formula	symmetry	theory	remark	heat of formation [eV atom⁻¹]
rhombohedral MgHgSeTe	R3m	PBEsol	-	-0.5
cubic Ru3Ti5	Im-3m	r2SCAN	-	-0.6
cubic TiZrSr2O6	Fm-3m	RPA@r2SCAN	-	-3.5
CoNi3Cu2	P3m1	r2SCAN	doubtful: it includes the strain energy of another functional's geometry	0.0
tetragonal NbAu3Te4	P-42m	MACE-MPA-0 (machine-learned potential)	-	-0.1
GeTa4C4Sn	I-4	r2SCAN	-	0.3
monoclinic magnesium orthogermanate (Mg2GeO4)	C2/m	r2SCAN	-	-2.5
hexagonal PtCaS3	P63/mmc	HSE06	doubtful: it includes the strain energy of another functional's geometry	-0.8
orthorhombic RhNi3Nb4	Pmmm	r2SCAN	-	-0.2
monoclinic PbCd3S2Te2	Pm	PBEsol+D3(BJ)	doubtful: it includes the strain energy of another functional's geometry	-0.3
Ir4Rh4Zn4Al3Ge	P-42m	r2SCAN	-	-0.7
Ta5Fe	P4/mmm	MACE-MPA-0 (machine-learned potential)	-	0.0
InSc2BSb4	P-4m2	PBEsol	-	0.1
Cd3Hg4SSe6	Cm	PET-MAD-S 1.6 (machine-learned potential)	-	-0.5
monoclinic SnY4PTe2	P2/m	PBEsol	-	-1.4
orthorhombic Cd2MgSSe2	Imm2	PET-OMat-S (machine-learned potential)	-	-0.9